{"compound": "trigonal magnesium manganese fluoride (MgMnF6)", "space_group": "P312", "method": "DFT-PBEsol", "shear modulus (VRH average) [GPa]": 39.64, "E_VRH [GPa]": 98.79, "elastic stiffness c11 [GPa]": 101.0, "elastic stiffness c12 [GPa]": 36.80, "elastic stiffness c13 [GPa]": 45.17, "elastic stiffness c33 [GPa]": 135.8}
{"compound": "cubic Mo3Hg intermetallic", "space_group": "Pm-3n", "method": "PET-OMat-S (machine-learned potential)", "enthalpy of formation [eV per atom]": 0.43}
{"compound": "trigonal potassium tungsten osmium oxide (KWOsO6)", "space_group": "P312", "method": "SCAN", "magnetic moment [μ_B/atom]": 0.33}
{"compound": "triclinic Sb4SeO7", "space_group": "P-1", "method": "r2SCAN+D3(BJ)", "remark": "doubtful: the gap is so narrow that the bands may be inverted", "CBM effective mass [m0]": 0.85}